compound & system & functional & remark & result \\
\hline
interstitial B at the Σ11 (113)[1-10] symmetric tilt grain boundary in L12 Al3Sc & most stable site, one solute atom per 1.11 nm² & r2SCAN & - & solute-to-nearest-Al distance for the B solute 2.18 Å; solute-to-nearest-Sc distance for the B solute 2.72 Å; net Bader charge of the B solute -3.70 e; Voronoi cell volume of the B solute 10.8 Å3 \\
reaction IrCl(CO)$_{3}$(g) + Si$_{2}$H$_{6}$(g) → Ir(SiH$_{3}$)(CO)$_{3}$(g) + SiH$_{3}$Cl(g) & - & CCSD(T)//ωB97X-D3(BJ) & not checked against measurements & H(products) − H(reactants) at 298 K -53.4 kJ mol⁻¹ \\